First-principles data

According to PET-OMat-S (machine-learned potential), Sc2Ru3Co [R-3m] has an E_f of -0.35 eV atom⁻¹.
According to PBEsol+D3(BJ), stannite-type copper cadmium tin sulphide has an E_f of -0.52 eV atom⁻¹.
According to r²SCAN, Ag3CrF7 [Cm] (remark: doubtful: it includes the strain energy of another functional's geometry) has an E_f of -1.90 eV atom⁻¹.
At the r2SCAN+D3(BJ) level, C16H28N2S2Zn [C2] shows an E_f of -0.17 eV atom⁻¹.
At the LDA level, TaNbC2 [Pm] (remark: doubtful: it includes the strain energy of another functional's geometry) shows an E_f of -0.66 eV atom⁻¹.
At the GGA-PBEsol level, Lu6O6SeS2 [P-31m] shows an E_f of -3.19 eV atom⁻¹.
At the GGA-PBEsol level, BaPtSi [P2_13] shows an E_f of -0.95 eV atom⁻¹.
According to TM, Rh3Cu2 [R-3m] has an E_f of 0.05 eV atom⁻¹.